C4HN5 (space group No. 14), uniaxial strain ε = +0.5% along [100]; r2SCAN+D3(BJ); maximum distance from H to its first-shell neighbors: 1.023 angstrom
LaAuCuGa2 (space group P4/nmm); DFT (r2SCAN); ΔH_f: -0.62 eV per atom
Fe2CoPd3Ni2 (space group No. 160), pressure: 1.5 GPa; DFT (r2SCAN); mean atomic volume: 12.7 A^3/atom
AgAu4PdSn2 (space group No. 6), Pm-ordered, unlike-pair fraction 56%; DFT (PBEsol); mean atomic volume: 18.0 A^3/atom
RhGe2 (space group No. 225); PET-OMat-S (machine-learned potential); aggregate compressional wave velocity V_P: 4.170 km/s; transverse sound velocity v_t of the polycrystalline aggregate: 1.278 km/s; θ_D from the mean sound velocity: 166.8 K
TaNbNi (space group No. 69); hybrid DFT (HSE06); electronic density of states near the Fermi level (within about 0.2 eV): 0.813 states/eV per atom
Ti3SiO (space group Cmcm); DFT (PBEsol) (remark: without LO-TO splitting); highest-frequency Γ mode without LO–TO splitting: 526 cm-1
Y4PtGa3 (space group No. 44), pressure: 1.5 GPa; hybrid DFT (HSE06); electronic density of states near the Fermi level (within about 0.2 eV): 0.447 states/eV per atom
Na2YScTe4 (space group No. 10); DFT (r2SCAN); mean atomic volume: 30.4 A^3/atom
ZrOs2Sn (space group No. 225); PET-OMat-S (machine-learned potential); aggregate compressional wave velocity V_P: 4.914 km/s; transverse sound velocity v_t of the polycrystalline aggregate: 2.663 km/s; θ_D from the mean sound velocity: 342.4 K
stannous oxide (space group No. 29), uniaxial strain ε = -1.5% along [100]; LAK; hole effective mass m_h* harmonically averaged over directions: 0.851 m_0; median photon energy hν for optical transitions: 4.647 eV
hexagonal diamond Si (space group P63/mmc); DFT (r2SCAN); calculated minimum direct band gap: 1.383 eV; vs experiment: Si (phase not stated): smallest direct gap 3.4 eV (4.2 K, at Γ point)